compound  space group  measured  functional  remark  formation energy [eV per atom]
GaCo7  Fm-3m  -  r²SCAN+rVV10  -  0.0
Cu2ZnGeTe4  I-4  -  DFT (r2SCAN)  -  -0.2
Na6OTe2  Fm-3m  -  DFT-PBEsol  -  -1.0
Ti5Mo4Al  P4/mmm  -  hybrid DFT (HSE06)  -  -0.1
KAg2Sb  Fm-3m  -  DFT (r2SCAN)  -  0.0
Ba4N2FI  R-3m  -  PET-MAD-S 1.6 (machine-learned potential)  -  -1.7
AlHf2  P-62m  -  r²SCAN+rVV10  -  -0.2
PtNb  P4/mmm  -  DFT (r2SCAN)  -  -0.7
AlWSe2S2  Cmmm  -  DFT-PBEsol  -  -0.5
VTi5C3N3  P3m1  -  PET-MAD-S 1.6 (machine-learned potential)  -  -1.5
AuCoBa2N  P4/mmm  -  DFT (r2SCAN)  -  -0.6
GaHg2CuTe2S2  C2  -  hybrid DFT (HSE06)  -  -0.4
NaGaSe2O8  C2/m  -  RPA@r²SCAN  -  -1.3
MgGa2GeN4  Pmm2  -  PET-MAD-S 1.6 (machine-learned potential)  -  -0.6
Zr4PdPtSi4  C2/m  -  WC  doubtful: it includes the strain energy of another functional's geometry  -1.0
BaAuIn2Si  I4mm  -  PET-OMat-S (machine-learned potential)  -  -0.5
Zn2NiCuSr  Cmcm  -  DFT-PBEsol  -  -0.1
CdBr3  C2  -  PET-MAD-S 1.6 (machine-learned potential)  doubtful: it relaxed to a cell whose proportions differ from the given one's by over 8%  -0.9
LuSbO4  C2/m  -  DFT (r2SCAN)  -  -2.5
AsSe2S3F  P1  -  rVV10  -  -0.4
Ga7P2As2Sb3  I-4m2  -  DFT (r2SCAN)  -  -0.3
Ta2W3Mn  R-3m  -  AM05  doubtful: it includes the strain energy of another functional's geometry  0.0
GaAl2P2As  I-4m2  -  PBEsol+D3  -  -0.5
silver indium telluride (AgInTe2)  I-42d  formation enthalpy -123 kJ/mol, or -0.3187 eV/atom  DFT-PBEsol  -  -0.2
K2AcLaO4  P2/m  -  SOGGA  -  -2.6
InGa3Sb3As  Pmm2  -  DFT-PBEsol  -  -0.1
SnCu2BeTe4  I-4  -  DFT (r2SCAN)  -  -0.2
Au2Sr2AsPO8  Amm2  -  r²SCAN+D3(BJ)  doubtful: it includes the strain energy of another functional's geometry  -1.9
Pd6VTiSc4  C2/m  -  DFT (LDA)  doubtful: it includes the strain energy of another functional's geometry  -0.7
Cu4TiMg  F-43m  -  DFT (r2SCAN)  -  -0.1
ScAl4Sb3P2  P1  -  DFT (LDA)  doubtful: it includes the strain energy of another functional's geometry  -0.3
Co2RuW  P4/mmm  -  BEEF-vdW  -  0.0